With SevenNet-0 (machine-learned potential), we obtain for the (010) facet of monoclinic HfO$_{4}$Zr (P2$_{1}$/m) (7.2-Å-thick slab) a surface energy of 0.9 J/m2.